The band of the Si-O stretch of O bonded to Hf and Si (mixed with the symmetric Hf-O stretch of O bonded to Hf and Si; motion of the slab's own bonds; the higher in wavenumber of 2 such; one mode per cell) at the reacting site before the step (O)2HfCl2* + H2O → (O)2HfCl(OH)* + HCl (earlier: HfCl4 binds at O-H and loses Cl as HCl, then the grafted group loses Cl as HCl to another O-H) on amorphous SiO2 with 4.1 OH/nm² (1.5 nm² supercell) was studied in HSE06-D3(BJ) (remark: one small patch, and a learned potential made the glass), where its mean length of the bonds involved in the stretch equals 1.594 angstrom.